Calculated properties

r2SCAN meta-GGA run on Y3AgAu2Mg3 in Amm2 finished: calculated electronic band gap = 0.00 eV
PBE+D3 run on tetrarooseveltite (BiAsO4), (0 0 1) slab, 5.8 Å film (remark: doubtful: it includes the strain energy of another functional's geometry) finished: surface formation energy = 0.80 J/m²